{"formula": "WZrSeTe3", "sg": "P3m1", "case": "Nb_Zr, 1 out of 4", "xc": "optB88-vdW", "density of states within about 0.4 eV of the Fermi level [states/eV per atom]": 0.493}
{"formula": "Hf2TiSe4Te2", "sg": "P3m1", "xc": "PBEsol", "remark": "doubtful", "density of states within about 0.4 eV of the Fermi level [states/eV per atom]": 0.244}
{"formula": "Hf3Si3P8", "sg": "Imm2", "case": "Ta substituting for Hf (site 1 of 2), 1 in 6", "xc": "r2SCAN", "density of states within about 0.4 eV of the Fermi level [states/eV per atom]": 0.313}
{"formula": "TiAl3O6", "sg": "R3", "xc": "RPBE", "remark": "doubtful", "density of states within about 0.4 eV of the Fermi level [states/eV per atom]": 0.309, "spin polarisation near the Fermi level [%]": 99.06}
{"formula": "TiAgZn3P4", "sg": "P-43m", "case": "S_P, 1 out of 16", "xc": "PBE", "remark": "doubtful", "density of states within about 0.4 eV of the Fermi level [states/eV per atom]": 0.315}
{"formula": "La6PbSn", "sg": "P4/mmm", "xc": "LDA", "density of states within about 0.4 eV of the Fermi level [states/eV per atom]": 1.278}
{"formula": "RuMo3Si8", "sg": "Cmmm", "xc": "PBEsol", "density of states within about 0.4 eV of the Fermi level [states/eV per atom]": 0.338}
{"formula": "ordered W0.25Mo0.75C", "sg": "Imm2", "case": "Ta_W, 1 out of 4", "xc": "PBEsol", "density of states within about 0.4 eV of the Fermi level [states/eV per atom]": 0.236}